First-principles data

r2SCAN gives Si: silicon with 1 Pt and 1 H added, structure 167aac a relative energy (starting structure = 0) of -0.83 eV.